With r2SCAN, we obtain for Ca6O8Ta (space group Fm-3m) a lattice constant a of 9.483 Å.
With r2SCAN, we obtain for MgCd5Te6 (space group R3) a lattice constant a of 8.004 Å and a lattice constant c of 22.73 Å.
Calculations on Pd on the Pb site in altaite (PbTe) (sublattice concentration 1/16) with r2SCAN yield a lattice constant a of 6.480 Å, a mean distance from the doped site to its 6 nearest neighbours of 2.951 Å and a change in volume per atom of -2.577 %.
With r2SCAN, we obtain for Mg on the Bi site in eulytite (Bi4O12Si3) (sublattice concentration 1/8) a lattice constant a of 10.23 Å, a mean distance from the doped site to its 3 nearest neighbours of 1.989 Å and a change in volume per atom of -2.384 %.
Calculations on CaRhSi (space group P4/nmm) with r2SCAN yield a lattice constant a of 4.109 Å, a lattice constant c of 6.939 Å, a density of 4.848 g/cm³, a mean distance to the nearest neighbour of 2.638 Å and a shortest distance between two atoms of 2.417 Å.
With r2SCAN, we obtain for Tl on the In site in AuBa2InO4 (space group P4/mmm) (sublattice concentration 1/4) a lattice constant a of 4.179 Å, a lattice constant c of 8.590 Å, a mean distance from the doped site to its 6 nearest neighbours of 2.207 Å and a change in volume per atom of 1.632 %.
Calculations on W on the Mo site in MoS3TaTe (space group P2/m) (sublattice concentration 1/4) with r2SCAN+D3(BJ) yield a lattice constant a of 5.791 Å, a lattice constant b of 3.216 Å, a lattice constant c of 13.07 Å, a mean distance from the doped site to its 6 nearest neighbours of 2.478 Å and a change in volume per atom of -0.048 %.
Calculations on CsI3Yb (space group Pnma) with PBEsol yield a lattice constant a of 8.623 Å, a lattice constant b of 12.09 Å, a lattice constant c of 8.320 Å, a density of 5.259 g/cm³, a mean distance to the nearest neighbour of 3.216 Å and a shortest distance between two atoms of 3.066 Å.
Calculations on InGa3Al2N6 (space group P2) with r2SCAN yield a lattice constant a of 4.541 Å, a lattice constant b of 4.540 Å and a lattice constant c of 7.179 Å.
With r2SCAN, we obtain for Cd on the Mn site in orthorhombic Al6Mn (sublattice concentration 1/6) a lattice constant a of 7.479 Å, a lattice constant b of 6.514 Å, a lattice constant c of 8.817 Å, a mean distance from the doped site to its 10 nearest neighbours of 2.731 Å and a change in volume per atom of 2.660 %.
Calculations on SnVW (space group I4/mmm) with PBEsol yield a lattice constant a of 3.152 Å, a lattice constant c of 21.26 Å, a density of 11.12 g/cm³, a mean distance to the nearest neighbour of 2.684 Å and a shortest distance between two atoms of 2.623 Å.
With r2SCAN, we obtain for SrCaGe (space group P4/nmm) a lattice constant a of 4.956 Å, a lattice constant c of 7.732 Å, a density of 3.503 g/cm³, a mean distance to the nearest neighbour of 3.071 Å and a mean distance from Ge to its 5 nearest neighbours of 3.059 Å.
Calculations on Ti substituting for Ir in K2NaIrH6 (space group Fm-3m) (1 in 4) with r2SCAN yield a lattice constant a of 8.102 Å, a mean distance from the doped site to its 6 nearest neighbours of 1.867 Å and a change in volume per atom of 3.102 %.
Calculations on Au on the Cu site in Cu4MgY (space group F-43m) (sublattice concentration 1/16) with r2SCAN yield a lattice constant a of 7.213 Å, a mean distance from the doped site to its 6 nearest neighbours of 2.632 Å and a change in volume per atom of 1.865 %.
Calculations on InSbSe2 (space group R-3m) with r2SCAN yield a lattice constant a of 4.201 Å and a lattice constant c of 21.44 Å.
With r2SCAN, we obtain for Mg substituting for Ta in Ta2Si (space group I4/mcm) (1 in 16) a lattice constant a of 6.185 Å, a lattice constant c of 5.035 Å, a mean distance from the doped site to its 15 nearest neighbours of 3.023 Å and a change in volume per atom of 0.242 %.